According to HSE06, FeAsP [No. 10] has a Fe-site bond length averaged over the 6 nearest neighbours of 2.290 Å. According to PBEsol, FeMoSe$_{4}$ [No. 13] has a Fe-site bond length averaged over the 6 nearest neighbours of 2.336 Å.